First-principles data

When CsAg5TeS2 (P4/mmm) is calculated with r2SCAN+rVV10, the V/N is 23 Å³/atom.